Compound & Symmetry & Case & Theory & Cell length a [Å] & Lattice parameter b [Å] & c-axis length [Å] & Mean separation between the doped site and its nearest neighbour (NN) [Å] & Relative change in volume per atom [%] \\
\hline
NiPuC$_{2}$ & Amm2, no. 38 & point defect $\mathrm{S_{C}}$, S doping level: 12.5% & DFT (PBEsol) & 3.593 & 4.587 & 6.073 & 1.789 & 4.683 \\